Simulation summary

- a free-standing (010) film of 6 cation layers cut from polar orthorhombic (Pca21) HfO2, polar axis c, with 1 H2O taken up on each face per 26 Å² cell: r²SCAN on r²SCAN+rVV10 geometries (remark: not checked against measurements) energy with respect to the bulk monoclinic (P21/c) phase and isolated H2O at 0 K 298.9 meV per cation, relative energy of the parent bulk polymorph, referenced to bulk monoclinic P21/c 61.7 meV per cation
- diamond (C), point defect Li_{C}, lowest-energy structure taken separately for each charge: DD-r²SCAN defect relaxation volume in charge state -1 at EF = E_VBM 5.6 Å3, relaxation volume for q = -1, EF at the CBM 4.7 Å3, lowest (most negative or least positive) strain derivative of the formation energy among defect orientations, (001) biaxial tension, charge state -1, Fermi level at the valence band maximum -340 meV/%, maximum dE_f/dε over defect orientations for biaxial tensile strain in the (001) plane, q = -1, EF at the VBM -269 meV/%, minimum ∂E_form/∂ε over orientations, uniaxial tension along [110] with lateral relaxation, charge state -1, Fermi level at Ev -219 meV/%, upper limit over orientations of the formation energy vs. tensile strain slope, uniaxial stress along [110], charge -1, Fermi energy at the valence band edge -117 meV/%
- gas-phase dissociative ionization e⁻ + BCl(NEtMe) → B(NEtMe) + Cl⁺ + 2 e⁻: ωB97M-V//ωB97X-D3(BJ) (remark: not checked against measurements) 0 K thermochemical threshold energy 16.63 eV
- bare Co(0001), C atom (in C5MoO5; bonded to O and Mo; one of 2 alike) of reacted Mo(CO)6 (split into C5MoO5 (on Co) and CO (on Co)), coverage 1.19 per nm²: PBEsol ΔSCF on r²SCAN+rVV10 geometries (remark: not checked against measurements; other products may be lower) chemical shift ΔEb of the C 1s photoelectron line after adding the work function of the surface without adsorbates, taking C attached to O and Mo in gas-phase Mo hexacarbonyl as zero -2.52 eV
- dissociation of adsorbed SiCl3OC(CH3)(CHC(CH3)(O)) into adsorbed SiCl2OC(CH3)(CHC(CH3)(O)) and an adsorbed Cl atom on the Si-terminated (111) surface of NiSi2: optB88-vdW//rev-vdW-DF2 (remark: the same calculation in rev-vdW-DF2 missed its lab check; a lower, chelated state may have been missed) energy barrier for the surface reaction from the adsorbed initial state 0.95 eV
- amorphous form of InGaZnO4, Zn atom (bonded to 3 O and 1 H; to 4 O without the defect; 1.88 Å from the defect) at an O vacancy holding one H (charge +1; as H on metal; the missing O was bonded to 1 In, 2 Ga and 1 Zn; nearest metals Ga at 1.9 Å, Zn at 2.1 Å, In at 2.3 Å, Ga at 2.5 Å and Ga at 2.9 Å): r²SCAN (remark: such values missed their lab check; a learned potential made the glass) C_Q(⁶⁷Zn) 30.6 MHz, ηQ 0.36
- lanthanum-doped wurtzite AlN, 16.7% of cation sites, column-ordered along the c direction, Al40La8N48 periodic cell, no epitaxial constraint, relaxed lattice, free of domain walls: HSE06 (remark: not checked against measurements) second-order elastic constant C11 292 GPa, second-order elastic constant C12 131 GPa, second-order elastic constant C13 96 GPa, second-order elastic constant C33 363 GPa, second-order elastic constant C44 84 GPa
- change from six-coordinate octahedral [TaF(OH)5]⁻ to five-coordinate trigonal bipyramidal [TaOF(OH)3]⁻ in water (both spin singlets), reaction balanced with liquid water: PBE0-D3(BJ)/SMD//B3LYP-D4 with no outer waters (remark: not checked against measurements) standard Gibbs energy change (ΔG°, 25 °C) -1.6 kJ/mol
- solid Ta(tBu-amd)2(NtBu)F, molecular crystal, space group P21/c, 4 formula units per primitive cell, an ordered model of a disordered crystal: rev-vdW-DF2 (remark: this method missed its lab check on differences between like compounds; this functional's sublimation energies depend on the pseudopotentials) energy of sublimation in the static-lattice approximation 144.2 kJ/mol, estimated sublimation enthalpy ΔH_sub at 298 K (static ΔE_sub − 2RT) 139.3 kJ/mol, negative of the intermolecular lattice energy 148.4 kJ/mol, energy change on relaxing an isolated molecule from its crystal geometry -4.2 kJ/mol
- Li-P co-doped wurtzite AlN with 12.5% Li and 12.5% P on the cation sites, relaxed lattice parameters and positions (zero stress), one Al36Li6P6N48 SQS, no configurational averaging: r²SCAN+rVV10 (remark: this method missed its lab check) thickness-mode electromechanical coupling coefficient kt² 8.4 %
- amorphous In2O3 with an O vacancy, realization no. 1 of the 180-atom cell: HSE06 (relaxed in HSE06) (remark: a learned potential made the glass; not checked against measurements; corrected for the glass's own relaxation; a lower path may be missing) long-range diffusion barrier relative to the most stable site, q = +2 0.94 eV
- cleavage of the WOCl–O bond in gas-phase WO2Cl: CCSD(T)//ωB97X-D3(BJ) (remark: not checked against measurements; some of this molecule's thresholds have a large triples correction) bond dissociation energy (BDE) at 0 K 7.11 eV
- HfO2 (Pbcn, SG 60) with iron at 18.8% of cation sites, charge neutrality being kept by oxygen vacancies at 4.69% of oxygen sites, relaxed lattice parameters and positions (zero stress), one Hf26Fe6O61 SQS, no configurational averaging: r²SCAN+rVV10 (remark: not checked against measurements) ΔE vs. Pca2_1 45.8 meV per formula unit
- O-vacancy defect in a-In-Ga-Zn-O of metal composition In:Ga:Zn = 1:3:6 (atomic), realization no. 4 of the 154-atom cell, electron chemical potential at the CBM, atomic reference ½O2: DD-PBE0 (remark: a learned potential made the glass; not checked against measurements; corrected for the glass's own relaxation) ΔEf(min) + ΔEm(long-range) for charge state +2 4.87 eV
- ZnEt2 adsorbed on bare β-Si3N4(0001), coverage 0.67 per nm², reacted: split into ZnC2H5 (on N and Si) and C2H5 (on Si), 1 Zn-C bond opened: RPBE-D3//r²SCAN+rVV10 (remark: not checked against measurements; the surface is metastable, as it has a lower form; other products may be lower) E_ads for reactive adsorption from the gas phase (negative if exothermic) -3.69 eV
- gas-phase reaction TiF4(C2H4) → TiF4 + C2H4: ωB97M-V//PBE0-D3(BJ) (remark: not checked against measurements; a ligand is only loosely held) bond dissociation enthalpy at 298 K 13.8 kJ/mol, Gibbs free energy change of the reaction at 298 K and 1 bar -19 kJ/mol, Gibbs free energy change of the reaction at 500 K and 1 bar -43 kJ/mol, Gibbs free energy change of the reaction at 700 K and 1 bar -67 kJ/mol